DFT results

formula  symmetry  functional  remark  result
SnCa4S5  I4/mmm  r2SCAN  -  percentage change in lattice constant a for a volume change of 1% 0.33; percent change in lattice parameter c per 1% change in volume 0.34
MoSi2-type ZnTi2  -  r2SCAN  -  percentage change in lattice constant a for a volume change of 1% 0.33; percent change in lattice parameter c per 1% change in volume 0.34
SnIn2ZnAs4  I-42m  r²SCAN+rVV10  -  percentage change in lattice constant a for a volume change of 1% 0.34; percent change in lattice parameter c per 1% change in volume 0.31
hafnium oxide  Pbca  r2SCAN  -  percentage change in lattice constant a for a volume change of 1% 0.15; Δb/b (%) per 1% ΔV/V 0.48; percent change in lattice parameter c per 1% change in volume 0.37
Ni3Pt5  P4/mmm  r2SCAN  -  percentage change in lattice constant a for a volume change of 1% 0.29; percent change in lattice parameter c per 1% change in volume 0.41
SrGeV2O8  C2/c  r2SCAN  -  percentage change in lattice constant a for a volume change of 1% 0.57; Δb/b (%) per 1% ΔV/V 0.06; percent change in lattice parameter c per 1% change in volume 0.54
ZnAl4As4Se  R3m  r2SCAN  -  percentage change in lattice constant a for a volume change of 1% 0.34; percent change in lattice parameter c per 1% change in volume 0.33
Er5Sb3  P63/mcm  r²SCAN+rVV10  -  percentage change in lattice constant a for a volume change of 1% 0.29; percent change in lattice parameter c per 1% change in volume 0.42
In2W3O12  Pbcn  r2SCAN  -  percentage change in lattice constant a for a volume change of 1% 0.59; Δb/b (%) per 1% ΔV/V 0.16; percent change in lattice parameter c per 1% change in volume 0.25
Y3Pd  Pnma  r2SCAN  -  percentage change in lattice constant a for a volume change of 1% 0.29; Δb/b (%) per 1% ΔV/V 0.45; percent change in lattice parameter c per 1% change in volume 0.26
Ag2CdSnTe4  I-42m  r²SCAN+rVV10  -  percentage change in lattice constant a for a volume change of 1% 0.33; percent change in lattice parameter c per 1% change in volume 0.33
Fe5Si2B  I4/mcm  r2SCAN  -  percentage change in lattice constant a for a volume change of 1% 0.30; percent change in lattice parameter c per 1% change in volume 0.41
silver(II) triflate  P-1  r²SCAN+rVV10  -  percentage change in lattice constant a for a volume change of 1% 0.23; Δb/b (%) per 1% ΔV/V 0.44; percent change in lattice parameter c per 1% change in volume 0.22
calcium metaniobate  C2/m  r2SCAN  -  percentage change in lattice constant a for a volume change of 1% 0.29; Δb/b (%) per 1% ΔV/V 0.18; percent change in lattice parameter c per 1% change in volume 0.51
NASICON-type Na4Fe2P3O12  -  r²SCAN+U  In frozen waves, with the same functional and other k-points, the mode nearest to the one at 229i cm⁻¹ lies at 185i, so that frequency is doubtful; In frozen waves, with the same functional and other k-points, the mode nearest to the one at 41 cm⁻¹ lies at 70, so that frequency is doubtful; In frozen waves, with the same functional and other k-points, the mode nearest to the one at 1155 cm⁻¹ lies at 1067, so that frequency is doubtful  percentage change in lattice constant a for a volume change of 1% 0.23; percent change in lattice parameter c per 1% change in volume 0.54
BiSbTe3  P21/m  r²SCAN+rVV10  -  percentage change in lattice constant a for a volume change of 1% 0.44; Δb/b (%) per 1% ΔV/V 0.22; percent change in lattice parameter c per 1% change in volume 0.38
Hg2MgS3  Imm2  r²SCAN+rVV10  -  percentage change in lattice constant a for a volume change of 1% 0.31; Δb/b (%) per 1% ΔV/V 0.32; percent change in lattice parameter c per 1% change in volume 0.37
kesterite-type copper zinc germanium sulfide  -  r2SCAN  -  percentage change in lattice constant a for a volume change of 1% 0.34; percent change in lattice parameter c per 1% change in volume 0.31
Mg2MnCr3S8  R-3m  r2SCAN  In frozen waves, with the same functional and other k-points, the mode nearest to the one at 107 cm⁻¹ lies at 118, so that frequency is doubtful  percentage change in lattice constant a for a volume change of 1% 0.33; percent change in lattice parameter c per 1% change in volume 0.35
Ga4Sb3As  I-42m  r²SCAN+rVV10  -  percentage change in lattice constant a for a volume change of 1% 0.34; percent change in lattice parameter c per 1% change in volume 0.33
AlB2-type chromium diboride  -  r2SCAN  -  percentage change in lattice constant a for a volume change of 1% 0.25; percent change in lattice parameter c per 1% change in volume 0.46
anti-K2NiF4-type Sr4P2O  -  r²SCAN+rVV10  -  percentage change in lattice constant a for a volume change of 1% 0.33; percent change in lattice parameter c per 1% change in volume 0.35
niobium diantimonide  C2/m  r2SCAN  -  percentage change in lattice constant a for a volume change of 1% 0.27; Δb/b (%) per 1% ΔV/V 0.42; percent change in lattice parameter c per 1% change in volume 0.33
CuLaBaS3  Pnma  r2SCAN  -  percentage change in lattice constant a for a volume change of 1% 0.32; Δb/b (%) per 1% ΔV/V 0.31; percent change in lattice parameter c per 1% change in volume 0.37